Calculated properties

r2SCAN+U run on Li2MnCr3O8 in C2/m finished: calculated band gap Eg of the nonmetallic spin channel = 2.49 eV
r2SCAN run on CaSi3Zn4 in P4/mmm finished: average volume of calcium atoms by Bader partitioning = 13.8 Å³, average volume of zinc atoms by Bader partitioning = 15.4 Å³, average volume of silicon atoms by Bader partitioning = 21.2 Å³